When Mg3Cd3S4Se2 (P3m1) is calculated with GGA-PBEsol, the Debye temperature Θ_D from the average sound velocity is 235.4 K.
We ran EAM (force field) on Fe4Ni5Pd4 (I4/m) and found that its elastic tensor component C44 is 79.55 GPa, its VRH Poisson's ratio is 0.368, its polycrystalline longitudinal sound velocity is 4.655 km/s, its v_t (polycrystal) is 2.125 km/s and its Debye temperature Θ_D from the average sound velocity is 307.0 K.
We ran HSE06 on Na2NbO4Tl (I-42m) ((110) biaxial strain, ε = -1%) and found that its calculated band gap is 4.57 eV.
When Li2MnSe4Si (I-42m) is calculated with optB86b-vdW, the maximum spin magnetic moment on a single atom is 4.174 Bohr magnetons.
When AsCsK2O4 (I-42m) (ε = +1% along [110], all other strain components zero) is calculated with GGA-PBEsol, the effective mass of electrons is 0.43 m_e.
We ran WC on Ag3Mg (Pmmn) and found that its mean density of states in a window of roughly ±0.2 eV centred on E_F is 0.272 states/eV per atom.
We ran r²SCAN on AsGaHRb (P63mc) and found that its elastic tensor component C13 is 16.97 GPa, its elastic tensor component C33 is 53.00 GPa, its elastic tensor component C44 is 23.69 GPa, its VRH Poisson's ratio is 0.220, its polycrystalline longitudinal sound velocity is 4.102 km/s and its v_t (polycrystal) is 2.457 km/s.
We ran GGA-PBEsol on N6Sr (P21/m) (+1% strain applied along the [100] axis) and found that its threshold energy for strong absorption (10 per micrometer) is 4.279 eV, its spectral reflectance at 589 nm is 13.56 %, its refractive index n (λ = 589 nm) is 2.166, its absorption index k at 589 nm is 0.000, its refractive index n (λ = 193 nm) is 0.555 and its absorption index k at 193 nm is 1.748.
When RuYF6 (R-3m) (on the lattice of RuAuF6) is calculated with HSE06, the magnetic moment per atom is 0.12 μB per atom.
We ran rSCAN on NNbO2Pb (P4/mmm) (remark: doubtful: the gap is so narrow that the bands may be inverted) and found that its effective mass of electrons is 0.48 m_e.
We ran r²SCAN on Mo8Ni (I4/mmm) and found that its elastic tensor component C33 is 410.1 GPa, its elastic tensor component C44 is 79.95 GPa, its VRH Poisson's ratio is 0.350, its polycrystalline longitudinal sound velocity is 6.109 km/s, its v_t (polycrystal) is 2.933 km/s and its Debye temperature Θ_D from the average sound velocity is 396.7 K.
When Ba2Bi2Cd (Cmc21) is calculated with r²SCAN, the calculated smallest valence-to-conduction band gap at the same k-point is 0.328 eV.
When a two-dimensional crystal of As4S3Te3 (ε_biax = +3% in plane) is calculated with GGA-PBEsol (remark: doubtful), the ionisation energy is 6.07 eV.
We ran MS2 on AlCo3Y2 (R-3m) and found that its mean density of states in a window of roughly ±0.2 eV centred on E_F is 0.682 states/eV per atom.
We ran SevenNet-l3i5 (machine-learned potential) on Cd4ZnSe5 (R-3m) and found that its volume per atom is 22.9 Å³/atom.
We ran HSE06@PBE on HfO8Sn3 (P2) (pressure: 12 GPa) and found that its calculated band gap is 4.64 eV.
When GaHg2NaSSe3 (Cm) is calculated with HSE06, the calculated smallest valence-to-conduction band gap at the same k-point is 1.230 eV.
We ran GGA-PBEsol on Co2Ir3Al4 (Pmmm) and found that its magnetic moment per atom is 0.39 μB per atom.
We ran r²SCAN on Pt4Ni5 (I4/mmm) (-0.8% biaxial strain in the (001) plane) and found that its magnetic moment per atom is 0.63 μB per atom.
We ran GGA-PBEsol on GeO8Zr3 (I-42m) (-0.8% strain applied along the [001] axis) and found that its calculated smallest valence-to-conduction band gap at the same k-point is 4.169 eV.
We ran PBEsol+DMFT on CCa2Ni6Sn (R-3m) ((0001) biaxial strain, ε = +1.2%) and found that its largest persistent d-electron local moment in the paramagnet is 0.069 Bohr magnetons, its maximum equal-time d-shell moment is 0.982 Bohr magnetons and its ratio of the quasiparticle effective mass to the band mass is 1.356.
We ran PET-OMat-S (machine-learned potential) on CPV3 (Cmcm) ((001) biaxial strain, ε = +1%) and found that its volume per atom is 11.5 Å³/atom.
When La2Pd2Cu (C2/m) is calculated with GGA-PBEsol, the min. optical phonon freq. at Γ (imag. as negative) is 40.17 1/cm.
When BaFeO8S2 (P-3m1) (+1.5% strain applied along the [0001] axis) is calculated with r2SCAN0, the magnetic moment per atom is 0.33 μB per atom.